First-principles data

- FMnN (Pmn2_1), under 8 GPa pressure: GGA-PBEsol (remark: doubtful: it relaxed to a cell whose proportions differ from the given one's by over 8%) cell volume per atom 9.2 Å3/atom
- AsCo2MgP (Fmm2), chemically ordered, Fmm2: HSE magnetic moment 0.28 μB/atom
- Hg5STe4 (Imm2), (010) biaxial strain, ε = +2%: r²SCAN longest Hg bond length in the first coordination shell 2.883 angstrom, strain along the (010) plane normal -1.718 %
- Cu2NiSn3 (Cmmm): PBEsol+DMFT theoretical band gap 0.00 eV
- BrC5Cl2I2N (P2_1/c): HSE06+D3(BJ) cell volume per atom 21.9 Å3/atom
- AlCoGe (P4/nmm): GGA-PBEsol magnetic moment 0.13 μB/atom
- CrCuPt2 (P4/mmm): SevenNet-l3i5 (machine-learned potential) cell volume per atom 13.6 Å3/atom
- MoNi (Pm-3m): GGA-PBEsol average DOS within approximately ±0.2 eV of the Fermi level 1.563 states/eV per atom, mean Fermi speed 3.342 10⁵ m/s
- AgCo4Ru2 (R3m): r²SCAN magnetic moment 1.29 μB/atom
- C6H3F5O3Se (P-1), under 1 GPa pressure: PBEsol+D3 theoretical smallest valence-to-conduction band gap at the same k-point 3.107 eV
- CaO10Si4Sr (P1): GGA-PBEsol ΔH_f -2.97 eV atom⁻¹
- CaMg2CdTe3Se (Fmm2): r²SCAN cell volume per atom 27.3 Å3/atom
- Fe2MnNi5Pt2 (P4mm): revTPSS magnetic moment 1.27 μB/atom
- CGaTi2 (R3m), -2% strain applied along the [1-100] axis: r²SCAN+SOC average DOS within approximately ±0.2 eV of the Fermi level 0.299 states/eV per atom, mean Fermi speed 4.666 10⁵ m/s
- Pd3Pt3V2 (Fmmm): optB88-vdW magnetic moment 0.30 μB/atom
- Ta3B2 (P4/mbm), -4.5% biaxial strain in the (110) plane, other dimensions held: MACE-MPA-0 (machine-learned potential) strain energy 131.1 meV atom⁻¹, average in-plane stress (tensile positive) -39.74 GPa